Ru-Ag-Cu compound Ru3Ag2Cu2 (space group I4mm) by SevenNet-0 (machine-learned potential) → K0 156 GPa
BeHg3Se2Te2 (space group Pmm2) by PET-MAD-S 1.6 (machine-learned potential) → lowest optical-branch frequency at the BZ center (negative for an imaginary mode) 16.58 cm-1